formula, method, remark, ZPE-uncorrected reaction energy (electronic energies only) [eV], ΔG at 200 °C with each gas at 1 bar [eV], ΔG at 300 °C with each gas at 1 bar [eV], ΔG at 400 °C with each gas at 1 bar [eV]
the reaction Ti(CH3CH(CH3)O)4(g) + 2 SiH3CH3(g) → TiSi2(s) + 4 CH3C(CH3)O(g) + 4 H2(g) + 2 CH4(g), RPBE//rev-vdW-DF2, "this method missed its lab check, putting depositions too far uphill", 3.74, -1.55, -2.51, -3.48